DFT results

Within harmonic transition-state theory on RPBE//rev-vdW-DF2, the reaction MoO(EtCp)* → MoO* + (EtCp)* on Mo(110) (remark: the saddle has no imaginary mode on a rigid slab) is found to have a decadic logarithm of the forward rate coefficient in s⁻¹ at 200 °C of 1.4, a decadic logarithm of the forward rate coefficient in s⁻¹ at 300 °C of 3.3, a decadic logarithm of the forward rate coefficient in s⁻¹ at 400 °C of 4.6 and a log10 of the backward rate constant in site⁻¹ s⁻¹ at 300 °C and unit coverages of 7.0. Ru(PF₃)₅* dissociation into Ru(PF₃)₄* and PF₃* on O-precovered Ru(0001) (7.5 O/nm²) (in-plane cell area 1.59 nm²) was studied in harmonic transition-state theory on optB88-vdW//rev-vdW-DF2 (remark: the same calculation in rev-vdW-DF2 missed its lab check on clean surfaces' barriers), where its decadic logarithm of the forward rate coefficient in s⁻¹ at 200 °C equals 3.8, its decadic logarithm of the forward rate coefficient in s⁻¹ at 300 °C equals 5.3, its decadic logarithm of the forward rate coefficient in s⁻¹ at 400 °C equals 6.4 and its log10 γ (reaction probability per gas-phase collision with the surface, no blocking by the layer, 300 °C) equals -4.6. Within harmonic transition-state theory on RPBE//rev-vdW-DF2, the reaction Ir(EtCp)(cod)* + O* → Ir(cod)* + cyclo[C(CH2CH3)(O)CHCHCHCH]* on Ir(111) (cod: 1,5-cyclooctadiene) (remark: DFT didn't follow the whole path) is found to have a log10 of the forward rate constant in s⁻¹ at 200 °C, per site at unit coverages of 2.9, a log10 of the forward rate constant in s⁻¹ at 300 °C, per site at unit coverages of 4.5, a log10 of the forward rate constant in s⁻¹ at 400 °C, per site at unit coverages of 5.6 and a log10 of the backward rate constant in site⁻¹ s⁻¹ at 300 °C and unit coverages of -8.2. the dissociation of adsorbed Rh(CH₂CHCH₂)₃ to adsorbed Rh(CH₂CHCH₂)₂ and CH₂CHCH₂ on the Rh(111) surface with NH preadsorbed at a coverage of 5.7 nm⁻² (in-plane cell area 1.57 nm²) was studied in harmonic transition-state theory on RPBE//rev-vdW-DF2 (remark: no saddle, and the path may rise further; may be too fast, as any rise to the separated fragments isn't counted; the reactant is unbound in this method, so this means little), where its decadic logarithm of the forward rate coefficient in s⁻¹ at 200 °C equals -3.4, its decadic logarithm of the forward rate coefficient in s⁻¹ at 300 °C equals -0.6 and its decadic logarithm of the forward rate coefficient in s⁻¹ at 400 °C equals 1.4.